First-principles data

Within GGA-PBEsol, PbCdTe2 in Fd-3m is found to have an energy difference ΔE with respect to the R-3m ordered configuration of -2.539 meV per atom.
Within GGA-PBE, HfWC2 in P4/mmm (remark: doubtful) is found to have an energy difference ΔE with respect to the R-3m ordered configuration of 91.83 meV per atom.
Within MACE-MPA-0 (machine-learned potential), In2CO in P4/mmm is found to have an energy difference ΔE with respect to the R-3m ordered configuration of -42.41 meV per atom.
FeNiO2 in Fd-3m was studied in DFT-LDA (remark: not the ground state; doubtful: it includes the strain energy of another functional's geometry), where its energy difference ΔE with respect to the R-3m ordered configuration equals 24.16 meV per atom.
NiFe in Imma was studied in RPBE (remark: doubtful: it includes the strain energy of another functional's geometry), where its energy difference ΔE with respect to the R-3m ordered configuration equals -39.45 meV per atom.
Within LAK, ordered Hf0.5Zr0.5C in Fd-3m (remark: doubtful: it includes the strain energy of another functional's geometry) is found to have an energy difference ΔE with respect to the R-3m ordered configuration of -0.004 meV per atom.
TiVC2 in P4/mmm was studied in LDA (VWN) (remark: doubtful: it includes the strain energy of another functional's geometry), where its energy difference ΔE with respect to the R-3m ordered configuration equals 25.61 meV per atom.
Within GGA-PBEsol, Zr2CO in Imma (remark: doubtful: it includes the strain energy of another functional's geometry) is found to have an energy difference ΔE with respect to the R-3m ordered configuration of 38.12 meV per atom.
ordered SnS0.5Se0.5 in Fd-3m was studied in GGA-PBE, where its energy difference ΔE with respect to the R-3m ordered configuration equals -0.008 meV per atom.
CoCu in P4/mmm was studied in PET-OMat-S (machine-learned potential), where its energy difference ΔE with respect to the R-3m ordered configuration equals 35.84 meV per atom.
CaMg in R-3m (C2/m ordering) was studied in MS2 (remark: doubtful: it includes the strain energy of another functional's geometry), where its energy difference ΔE with respect to the R-3m ordered configuration equals 0.851 meV per atom.
Within EAM (force field), MgAl in Imma is found to have an energy difference ΔE with respect to the R-3m ordered configuration of 1.320 meV per atom.
CoPd in P4/mmm was studied in MEAM (force field), where its energy difference ΔE with respect to the R-3m ordered configuration equals -23.68 meV per atom.
Within PET-OMAD-S (machine-learned potential), TaWC2 in Fd-3m is found to have an energy difference ΔE with respect to the R-3m ordered configuration of 0.210 meV per atom.
PtAu in P4/mmm was studied in EAM (force field), where its energy difference ΔE with respect to the R-3m ordered configuration equals -45.83 meV per atom.
Within GGA-PBE, PtPd in Fd-3m is found to have an energy difference ΔE with respect to the R-3m ordered configuration of 0.984 meV per atom.
ordered Ba0.5Sr0.5O in R-3m (P2/m ordering) was studied in B3LYP (remark: doubtful: it includes the strain energy of another functional's geometry), where its energy difference ΔE with respect to the R-3m ordered configuration equals -0.023 meV per atom.
WRu in Imma was studied in LDA+SOC (remark: doubtful: it includes the strain energy of another functional's geometry), where its energy difference ΔE with respect to the R-3m ordered configuration equals -47.36 meV per atom.
Within PET-OMat-S (machine-learned potential), lithium nickelate (LiNiO2) in P4/mmm is found to have an energy difference ΔE with respect to the R-3m ordered configuration of 89.22 meV per atom.
GeBiTe2 in P2/m (P2/m ordered phase, 67% dissimilar pairs) was studied in PET-OMAD-S (machine-learned potential) (remark: doubtful: it relaxed to a cell whose proportions differ from the given one's by over 8%), where its energy difference ΔE with respect to the R-3m ordered configuration equals 33.72 meV per atom.
PbSnS2 in P4/mmm was studied in MACE-MPA-0 (machine-learned potential), where its energy difference ΔE with respect to the R-3m ordered configuration equals 0.843 meV per atom.
MgZnO2 in Fd-3m was studied in DFT-LDA (remark: doubtful: it includes the strain energy of another functional's geometry), where its energy difference ΔE with respect to the R-3m ordered configuration equals 0.371 meV per atom.
Within GGA-PBE, ordered AgCl0.5Br0.5 in P4/mmm is found to have an energy difference ΔE with respect to the R-3m ordered configuration of 1.937 meV per atom.
Within MACE-MPA-0 (machine-learned potential), CoNi in Imma is found to have an energy difference ΔE with respect to the R-3m ordered configuration of -1.871 meV per atom.